Ni2BrCl3 in P1, P1 order with 36% unlike pairs; r²SCAN+rVV10 (remark: doubtful: the gap is so narrow that the bands may be inverted); average electron effective mass: 1.41 m_0
K3SbO4 in #218, biaxial ε_∥ = -3%, (001) plane; GGA-PBEsol; average electron effective mass: 0.49 m_0
HP3-SiS2, pressurized to 1.5 GPa; MS1; average electron effective mass: 0.51 m_0
CaOF in #12, under biaxial strain of +3.6% in the (001) plane, other dimensions fixed; DFT-LDA; average electron effective mass: 1.03 m_0
BeCuGaSe3 in #9, biaxial ε_∥ = -1%, (001) plane; GGA-PBEsol; average electron effective mass: 0.12 m_0
Mg3Zn2Se2Te3 in Imm2; GGA-PBEsol; average electron effective mass: 0.15 m_0
NaTaF6 in #132, sheared by +4.5% between the [001] and [110] axes; GGA-PBEsol (remark: doubtful); average electron effective mass: 6.50 m_0
CdSnO3 in #155, keeping the ZnSnO3 lattice; r2SCAN meta-GGA; average electron effective mass: 0.24 m_0
Sr2MnO3 in #15, biaxial ε_∥ = -2%, (001) plane; r2SCAN meta-GGA (remark: not the ground state); average electron effective mass: 0.79 m_0
CO2 in #15; r2SCAN meta-GGA; average electron effective mass: 0.70 m_0
C10H7F2N3O in #2, pressurized to 0.5 GPa; r²SCAN+rVV10 (remark: doubtful); average electron effective mass: 9.05 m_0
Zr2IClBr4 in Cm, Cm order with 67% unlike pairs; r²SCAN+D3(BJ) (remark: doubtful); average electron effective mass: 1.52 m_0